Calculated properties

MnRuAl12 (Amm2) / r2SCAN (remark: metallic, and in good metals electrons carry most of the heat) / shear-wave speed cs 4.26 km/s / mean acoustic wave velocity 4.72 km/s / Debye temperature (ΘD) 566 K / minimum lattice thermal conductivity 1.4 W/(m·K)